| crystal | system | functional | remark | Arrhenius activation energy of the reaction from the adsorbed state (250 °C) [eV] | log10 of the rate constant of the reaction from the adsorbed state in s⁻¹ (250 °C) | log10 of the reverse rate constant in s⁻¹ (250 °C) | log10 of the reaction probability per collision (250 °C) |
|---|---|---|---|---|---|---|---|
| methylated a-SiO2 representing SiOCH, with surface densities of 2.8 nm⁻² for Si-CH3 and 1.4 nm⁻² for OH | reaction O-H* + AsH3 → O-AsH2* + H2, lateral cell area 1.45 nm², under 10 Pa of gas | transition-state theory on optB88-vdW//r2SCAN+rVV10 | r2SCAN+rVV10 missed its lab check on sticking probabilities; one patch of a glass that a learned potential made; the slab may have a lower form | 2.40 | -12.2 | -9.1 | -23.2 |
| amorphous Si3N4 surface with 4.3 NH2 nm⁻² and 4.3 NH nm⁻² | reaction N-H* + AlMe3 → N-AlMe2* + CH4 (AlMe3 = trimethylaluminium), lateral cell area 1.16 nm², under 10 Pa of gas | transition-state theory on rev-vdW-DF2//r2SCAN+rVV10 | this method missed its lab check on sticking probabilities; its edge-sharing tetrahedra may be unusually reactive; one patch of a glass that a learned potential made; the slab has a lower form | 0.85 | 4.3 | 2.0 | -1.6 |